First-principles data

| Formula | Case | Functional | Remark | Shortest Ru-Si distance (adsorbate Ru, surface Si) [angstrom] | Minimum Ru-Ru bond length between adsorbate and surface [angstrom] | Ru–C bond distance in the adsorbate [angstrom] | C–O bond distance in the adsorbate [angstrom] |
|---|---|---|---|---|---|---|---|
| Ru(CO) adsorbed on Ru/Si-terminated CsCl-type RuSi(110) precovered with 8.2 SiCl per nm² | periodic surface cell of 0.97 square nanometres | rev-vdW-DF2 | the layer rearranges into a higher form than its reference, and a lower one may exist; the layer has a lower arrangement that the search missed; the search may have missed a lower arrangement of the layer; the layer is metastable | 2.54 | 2.92 | 1.91 | 1.15 |